We ran r2SCAN+rVV10 with PBEsol's Born charges and ε∞ on W-substituted SrTiO3 perovskite (1 W replacing Ti, 1 Sr vacancy, 8-f.u. cell) (lowest arrangement found, stress-free, space group R3, pseudocubic axes a ≤ b ≤ c, single domain at 0 K and fixed strain) (remark: this method missed its lab check; seems to include a switch that may be irreversible; the cell is polar, so this may be a frozen ferroelectric's response; omits the quantum motion that keeps real SrTiO3 non-polar) and found that its large-signal permittivity along c over ±1 MV/cm is 224, its P(1 MV/cm) − P(0) along c in the stiffer sense is 8.31 μC cm⁻², its stored energy density at 1 MV/cm along c (stiffer field polarity) is 3.81 J/cm³, its induced dipole moment per unit volume at 1 MV/cm along +c or −c, whichever is dielectrically softer is 31.22 μC cm⁻² and its dielectric energy storage density at 1 MV/cm along the more polarizable of the +c and −c directions is 10.56 J/cm³.

We ran r2SCAN+rVV10 with PBEsol's Born charges and ε∞ on TiO2 in the rutile structure with Dy on 2 of the Ti sites and 1 O site left vacant in 8 formula units (lowest-energy ordering found, stress-free Imm2 structure, ideal rutile setting with a ≤ b, clamped single-domain response at 0 K) (remark: this method missed its lab check; undoped rutile TiO2 comes out much too soft) and found that its large-signal permittivity along c over ±1 MV/cm is 45.2, its polarization change ΔP along c under an applied field of 1 MV/cm is 3.91 μC cm⁻² and its energy-storage density W at E = 1 MV/cm (E ∥ c) is 1.95 J/cm³.

We ran PBEsol + Landauer transport on the bcc W(001) / 8.3 O atoms per nm² / bcc W(001) junction (listed from the bottom up, close-packed rows parallel) (remark: the same calculation in r2SCAN missed its lab check on sharp joins of pure metals; an idealized interface; a lower structure may exist) and found that its specific resistance is 1.25 fΩ m², its mean electron reflection probability is 54.5 % and its Landauer conductance divided by cross-sectional area is 0.4362 ×10¹⁵ S/m².

We ran optB88-vdW//r2SCAN+rVV10 on an inhibitor layer of 1,2-ethanedithiol (bound by ethanedithiol + NH2* → C2H5S2* + NH3) on a-Si3N4 with 4.3 NH2/nm² and 4.3 NH/nm² (1.16 nm² periodic slab model) (remark: r2SCAN+rVV10 missed its lab check on layers' densities and losses; one patch of a glass that a learned potential made; the slab has a lower form; this layer may not form) and found that its incremental reaction energy per molecule from 0 to 0.9 molecules per nm² is -0.57 eV, its incremental reaction energy per molecule from 0.9 to 1.7 molecules per nm² is -0.45 eV, its incremental reaction energy per molecule from 1.7 to 2.6 molecules per nm² is -0.52 eV, its incremental reaction energy per molecule from 2.6 to 3.4 molecules per nm² is -0.12 eV and its incremental reaction energy per molecule from 3.4 to 4.3 molecules per nm² is 0.16 eV.

When an isolated pair of neutral Ru and Sn atoms (lowest electronic state found, spin-unrestricted) is calculated with scalar-relativistic r2SCAN (remark: spin-contaminated, so the true ground state's may differ), the net unpaired electron count at an internuclear distance of 0.4 Å is 2 and the net unpaired electron count at an internuclear distance of 1.6 Å is 0.00.

When the gas-phase dissociative electron attachment e⁻ + Zn(acac)2 → Zn(acac) + acac⁻ (acac: acetylacetonato) is calculated with ωB97M-V//ωB97X-D3(BJ) (remark: not checked against measurements), the Eth (thermochemical, 0 K) is 1.57 eV.

When tetrakis(dimethylamido)hafnium adsorbed on a full inhibitor layer of bis(dimethylamino)dimethylsilane (bound by SiMe2(NMe2)2 + H* → SiC4H12N* + C2H7N; 0.7 per nm²) on amorphous SiO2 with a methylated surface, used as a model of SiOCH, having 2.8 Si-CH3 and 1.4 OH per square nanometer (1.45 nm² periodic slab model) is calculated with optB88-vdW//r2SCAN+rVV10 (remark: not checked against measurements; one patch of a glass that a learned potential made; the slab may have a lower form), the molecular adsorption energy, E(surface + molecule) − E(surface) − E(molecule) is -1.13 eV.

When Al-substituting Mn at the [001] symmetric tilt Σ5 (310) grain boundary in CsCl-type RuAl (Γ = 1/0.84 atoms/nm²) is calculated with DFT-PBEsol (remark: not checked against measurements; the host has moments that may be an artifact), the solute-induced change in the work of separation per solute atom in the Rice-Wang model, solute staying where cleavage leaves it (negative = embrittling) is 0.42 eV.

When Si–N bond cleavage by H3PO4 together with H3O⁺ in the silicon nitride cluster model Si(OH)3-NH2 in aqueous solution (3 extra explicit H2O, [preassociated etchant] = 1 M, associative mechanism) is calculated with LC-ωPBE-D3(BJ)/SMD//B3LYP-D4 (remark: this method missed its lab check), the ΔGRC relative to isolated reactants (T = 25 °C) is -18.8 kJ mol⁻¹, the G(TS1) − G(separated reactants) for Si–O formation at 25 °C is -11.4 kJ mol⁻¹, the relative Gibbs energy of the intermediate adduct (25 °C, separated reactants taken as zero) is -45.2 kJ mol⁻¹, the G(TS2) − G(separated reactants) for Si–N bond breaking with H transfer at 25 °C is -16.5 kJ mol⁻¹ and the relative free energy of the product complex (PC) at 25 °C, with the sum of the isolated reactants set to zero is -94.8 kJ mol⁻¹.

We ran ωB97M-V/C-PCM//B3LYP-D4 on the breaking of the Si-O bond in a cluster model of SiO2, Si(OH)2F-OSi(OH)3, on reaction with OH⁻ in the aqueous phase (plus 2 explicit H2O, etchant conc. 1 M, proceeding associatively) (remark: this method missed its lab check; the change with temperature is unreliable) and found that its decadic logarithm of the Eyring–Polanyi rate per bond in s⁻¹ at 80 °C with etchant at 1 mol dm⁻³ is 6.2.

We ran DFT-r2SCAN on nickel monoaluminide (NiAl) (space group Pm-3m) (sheared along [11-1] on (123), cell otherwise free to relax) and found that its true (Cauchy) shear stress when sheared by 1.4% is 0.80 GPa, its true (Cauchy) shear stress when sheared by 3.5% is 2.10 GPa, its true (Cauchy) shear stress when sheared by 7% is 4.30 GPa, its true (Cauchy) shear stress when sheared by 10.5% is 6.51 GPa, its true (Cauchy) shear stress when sheared by 14% is 8.36 GPa and its true (Cauchy) shear stress when sheared by 17.5% is 9.88 GPa.

We ran DFT-r2SCAN on an O atom (bonded to 2 In and 1 Ga at 1.88 to 2.11 Å) in amorphous InGaZnO4 with a low mass density of 4.75 g cm⁻³ (defect-free, melt-quenched sample 7) (remark: such values missed their lab check; a learned potential made the glass) and found that its C_Q (e²qQ/h) of ¹⁷O is 5.33 MHz and its quadrupole asymmetry parameter η is 0.30.

We ran harmonic transition-state theory on RPBE//rev-vdW-DF2 on the reaction Ru(C2H5)Cp(CO)2* → Ru(C2H5)(CO)2* + (Cp)* on Ru(0001) precovered with 7.5 NH per nm² (periodic surface cell of 1.59 square nanometres) (remark: may be too fast, as any rise to the separated fragments isn't counted) and found that its decadic logarithm of the reactive sticking coefficient at 300 °C in the absence of blocking by the layer is -23.2.

We ran DD-RSH-CAM on fluorine in an interstitial position (F_i) in zinc blende indium arsenide (remark: a lower state may be missing; a charge may not be stable; a further charge may be stable; this method missed its lab check) and found that its highest stable charge state is 1 e and its lowest stable charge state q is -1 e.

We ran r2SCAN with HSE06 band edges on a substitutional vanadium impurity at the yttrium site in cubic yttrium oxide (space group Ia-3) (Wyckoff 24d, CN = 6 (O), d_avg = 2.28 Å) (remark: this method missed its lab check on levels) and found that its ZPL energy for hole capture by the 0 charge state is 2.93 eV, its Franck-Condon shift dFC for capture of a hole by a center of charge 0 is 1.14 eV, its average phonon energy ⟨ħω⟩ for hole trapping at a defect of charge 0 is 60 meV, its lower bound on the HR factor for hole capture at charge 0 is 19.0, its classical activation energy for non-radiative capture of a hole by the defect with charge 0 is 0.71 eV and its PL band width W(300 K) for hole capture by the 0 state is 0.68 eV.

We ran RPBE//rev-vdW-DF2 on the reaction Ti(CH3)(Cp)* → Ti(CH3)* + (Cp)* on N/Ti-terminated TiN(100) (remark: only an estimate, as no saddle converged) and found that its energy barrier for the surface reaction from the adsorbed initial state is 2.66 eV.

When interstitial N in a stack of amorphous HfO2 between TiN(001) electrodes with 5.2 more O per nm² (1.2 Å from the electrode's outer plane at interface 1, 8.6×10¹³ per cm²) is calculated with LAK (remark: one site in one model; includes another atom's leaving its site; includes a wider rearrangement of the stack; not checked against measurements), the formation energy with EF at the electrode Fermi level, relative to N2 molecules is 1.35 eV.

When H interstitial in amorphous In-Ga-Zn-O (In:Ga:Zn = 10:1:1) (charge state -1, H forms a hydroxyl on an O with one Ga (2.01 Å) and two In neighbours (2.12, 2.49 Å), nearest other O 1.56 Å from H) is calculated with DFT-r2SCAN (remark: a learned potential made the glass; this method's wavenumbers just missed their lab check), the harmonic ν(O-H) is 2984 1/cm, the O–H bond distance is 0.998 angstrom and the Bader charge on H is 0.62 e.

We ran DD-RSH-CAM on interstitial K in 2H-MoS2 (space group P63/mmc) and found that its nearest-neighbour distance dNN of K (neighbour: S), charge +1 is 2.66 angstrom.

We ran r2SCAN+rVV10//rev-vdW-DF2 in VASP on C40 NbSi2 (space group P6422) and found that its formation energy per atom is -0.56 eV per atom. In experiments on it, the formation enthalpy is -138.2 kJ/mol.

We ran CCSD(T)//ωB97X-D3(BJ) on the gas-phase DEA reaction SnF2(OH)2 + e⁻ → SnF(OH)2 + F⁻ (remark: not checked against measurements) and found that its Eth (thermochemical, 0 K) is 1.50 eV.

We ran r2SCAN+rVV10//rev-vdW-DF2 on surface decomposition of Ta(CH3)Cl2* to Ta(CH3)Cl* + Cl* on the Si termination of TaSi2(10-12) (remark: the same calculation in rev-vdW-DF2 missed its lab check; the surface itself rearranges) and found that its energy barrier for the surface reaction from the adsorbed initial state is 0.63 eV.

When a Mo atom (bonded to 5 Cl, and to 2 Si of the surface) of intact adsorbed MoCl5 on bare NiSi(010), in the setting Pnma, whose b is the shortest axis (coverage 0.89 per nm²) is calculated with r2SCAN+rVV10 (remark: the thin slab distorts; the surface is metastable, as it has a lower form; partly dissociated, with a bond stretched by over 18%; at best metastable, as a reacted form is lower), the minimum bond distance r_min(Mo–Cl) is 2.30 angstrom, the max. Mo-Cl bond distance is 2.66 angstrom, the shortest Mo(adsorbate)–Si(surface) bond length is 2.54 angstrom, the d_max(Mo–Si) to the surface is 2.90 angstrom and the height relative to the topmost heavy atom of the surface before adsorption is 1.9 angstrom.

We ran RPBE//r2SCAN+rVV10 on the reaction O-H* + Ti(OiPr)4 → O-Ti(OiPr)3* + iPrOH (first ligand exchange) on amorphous Ta2O5 surface bearing 4.7 OH groups per nm² (1.27 nm² simulation cell) (remark: r2SCAN+rVV10 missed its lab check on barriers; one patch of a glass that a learned potential made) and found that its activation energy from the adsorbed state is 0.64 eV, its transition-state energy relative to the separated reactants is 0.69 eV, its reverse activation energy from the adsorbed products is 0.40 eV and its overall activation energy, largest rise from any state to a later one, with desorption included is 0.69 eV.

When the C4H8NO4 monocation in an aqueous medium (singlet, protonated at amine N and carboxyl O ×2; ligand, in any protonation state: iminodiacetate) is calculated with ωB97M-V/SMD//B3LYP-D4 with 12 explicit outer waters, the average total charge on the outer waters (IAO analysis) is 0.29 e.

When the amorphous phase of W2C (spin-degenerate calculation) is calculated with PBEsol on rescaled r2SCAN cells (remark: not checked against measurements; a learned potential made the glass), the material density is 16.73 g/cc.

When the dissociation of CBrI2 into CBrI and I in the gas phase is calculated with ωB97M-V//ωB97X-D3(BJ) (remark: not checked against measurements), the BDE(0 K) is 1.77 eV.

When the reaction Ti(CH3CH(CH3)O)* → Ti(CH3C(CH3)O)* + H* on Al-terminated γ-TiAl(110) is calculated with harmonic transition-state theory on r2SCAN+rVV10//rev-vdW-DF2 (remark: the same calculation in rev-vdW-DF2 missed its lab check on barriers; the energy of spin polarization is rev-vdW-DF2's; the barrier may be too low, as DFT didn't follow the whole path; the slab's lower magnetic state isn't used), the log10 k_fwd (s⁻¹) at 200 °C is 6.2, the log10 k_fwd (s⁻¹) at 300 °C is 7.3, the log10 k_fwd (s⁻¹) at 400 °C is 8.1 and the log10 of the reverse reaction rate per site in s⁻¹ at unit coverages and 300 °C is 6.7.

We ran RPBE on Li5Ni3N3 (space group P-62m) (remark: not checked against measurements) and found that its ballistic-limit conductance per cross-sectional area, current crossing the (0001) plane is 1.22 ×10¹⁵ S/m², its ballistic-limit conductance per cross-sectional area, current crossing the (10-10) plane is 0.113 ×10¹⁵ S/m², its ballistic-limit conductance per cross-sectional area, current crossing the (11-20) plane is 0.117 ×10¹⁵ S/m², its ballistic-limit conductance per cross-sectional area, current crossing the (10-11) plane is 1.04 ×10¹⁵ S/m² and its orientation-averaged ballistic conductance per unit area is 0.620 ×10¹⁵ S/m².

When the vacancy-boron pair (V_Si–B_Si) in 4H-silicon carbide (both defect sites at hexagonal (h) Si positions, net magnetization 3 μB in charge state -2 and 2 μB in charge state -3, with charge state -3 in a metastable structure) is calculated with DD-r2SCAN (remark: the spin is unsure; the pair isn't bound at some charges; such values missed their lab check), the structural relaxation energy of the q = -2 state from the atomic positions of the q = -3 state is 0.36 eV, the SHR in charge state -2, from the geometry of charge state -3 is 5.2, the effective phonon frequency ħΩ for charge state -2 in the -2/-3 configuration coordinate diagram is 60 meV, the structural relaxation energy of the q = -3 state from the atomic positions of the q = -2 state is 0.37 eV, the SHR in charge state -3, from the geometry of charge state -2 is 5.0 and the effective phonon frequency ħΩ for charge state -3 in the -2/-3 configuration coordinate diagram is 65 meV.

We ran scalar-relativistic Hartree-Fock on an isolated neutral Na–Mg atom pair (ΔE = E_pair − ΣE_atom, lowest electronic state identified) (remark: not checked against measurements) and found that its interatomic potential energy U(r) at r = 1.4 Å is 9.272 eV, its interatomic potential energy U(r) at r = 1.5 Å is 7.294 eV, its interatomic potential energy U(r) at r = 1.6 Å is 5.892 eV, its interatomic potential energy U(r) at r = 1.8 Å is 4.021 eV, its interatomic potential energy U(r) at r = 2 Å is 2.668 eV and its interatomic potential energy U(r) at r = 2.2 Å is 1.712 eV.

When F_O in amorphous In-Ga oxide (In:Ga = 3:1) (at an O site with original In–O bond lengths of 2.14, 2.19 and 2.28 Å) is calculated with DD-PBE0 (remark: a learned potential made the glass; not checked against measurements; one site in one model), the (+/-) transition level below the conduction band is -1.39 eV.